r2SCAN predicts that Ti5La4Ca2O18 (space group R-3m) has a ⟨V_Bader⟩(Ca) of 12.3 Å³, a ⟨V_Bader⟩(La) of 17.4 Å³, a ⟨V_Bader⟩(Ti) of 6.5 Å³ and a ⟨V_Bader⟩(O) of 12.2 Å³.